First-principles data

## orthorhombic Cu2GeSe3 (Imm2), (100) slab, film thickness 4.0 Å
PET-OMAD-S (machine-learned potential) results
surface energy: 0.34 J/m²

## tetragonal Cr2CuS4 (I41/amd), O_{i}^×, cell size N_atoms = 28
PBEsol results
largest shift of a host atom: 0.510 Å

## orthorhombic GaScO3 (Pnma), (001) slab, film thickness 10.0 Å
LDA results
electron affinity: 3.98 eV

## zinc-blende BP, (110) slab, film thickness 8.0 Å
r²SCAN+D4 results
surface energy: 2.33 J/m²

## CrBr3 (R-3), sheet, 2 layers
r2SCAN results
ionization energy: 6.91 eV

## monoclinic SnZrN2Cl2 (C2/m), sheet, 2L
optB88-vdW results
ionization energy: 7.30 eV

## trigonal AlGaInP3 (P3m1)
PBE+D3(BJ) results
remark: doubtful: it includes the strain energy of another functional's geometry
formation energy: -0.37 eV per atom

## cubic Ga3Lu (Pm-3m), (111) slab, film thickness 12.0 Å
PBEsol results
density of states within about 0.2 eV of the Fermi level: 0.359 states/eV per atom

## monoclinic GeTe (Cm), In_{Ge}, -1.5% biaxial strain in the (11-20) plane, 1/16 doping
PET-MAD-S 1.6 (machine-learned potential) results
substitution energy: -0.60 eV

## orthorhombic WTaGeSi3 (Amm2)
PBEsol results
lattice constant a: 4.609 Å
lattice constant b: 4.610 Å
lattice constant c: 8.049 Å

## trigonal V3CN2 (P-3m1), O_{C}, 1/4 substitution
PBE results
density of states within about 0.4 eV of the Fermi level: 0.738 states/eV per atom

## Al2NP (R3m), neutral P-on-Al antisite (4-fold site), 28-atom cell
PBEsol results
net spin moment of the cell: 0.062 μB
largest spin moment on one atom: 0.001 μB

## W2Zr2S6TeSe, sheet
PBEsol results
density of states within about 0.4 eV of the Fermi level: 0.525 states/eV per atom
energy of mixing from WZrS3Se and WZrS3Te as such sheets: -1.607 meV/atom

## vacancy-ordered double perovskite Rb2TiCl6 (Fm-3m), (111) surface, 5.7 Å film
PBEsol results
ionization energy: 6.74 eV

## monoclinic SnVSe4 (P2/m)
PET-OMat-S (machine-learned potential) results
remark: doubtful: it includes the strain energy of another functional's geometry
formation energy: -0.44 eV per atom

## WMo2C3 (P-6m2)
MACE-MPA-0 (machine-learned potential) results
elastic constant C44: 143.8 GPa
Poisson's ratio (Hill average): 0.306